With rev-vdW-DF2 on r2SCAN+rVV10 geometries, we obtain for lone cesium atom on a free-standing one-layer 1T-ZrS2 membrane with one missing S atom in the top face (remark: the same calculation in r2SCAN+rVV10 missed its lab check) a saddle-point energy for passing through, measured from the free-atom limit of 2.20 eV and an energy of the penetration transition state referenced to the adatom on the pristine sheet of 5.22 eV. Calculations on one H atom on free-standing graphene with a divacancy with HSE06-D3(BJ) on r2SCAN+rVV10 geometries (remark: r2SCAN+rVV10 missed the one such barrier measured; partly strain, at r2SCAN+rVV10's lattice constant) yield an E(TS) − E(sheet) − E(free atom) for passage through the sheet of -2.18 eV, an energy relative to ½ H2 at the transition state for passing through of 0.08 eV and a transition-state energy for passing through, relative to an adatom on the pristine sheet of -1.41 eV. Calculations on one Mn adatom on unsupported graphene with a four-atom hole (a C and its three first neighbours) whose 6 dangling bonds are each passivated by one H with HSE06+rVV10 on r2SCAN+rVV10 geometries (remark: the same calculation in r2SCAN+rVV10 missed its lab check) yield a saddle-point energy for passing through, measured from the free-atom limit of -0.09 eV and an energy of the penetration transition state referenced to the adatom on the pristine sheet of -0.05 eV. Calculations on single O atom on free-standing 1L h-BN with a four-atom vacancy of one B plus its three first neighbours with r2SCAN+rVV10 (remark: not checked against measurements; roughly relaxed, and needn't be a minimum or a saddle) yield a total energy referenced to the isolated atom, held at the widest channel's constriction of -0.32 eV.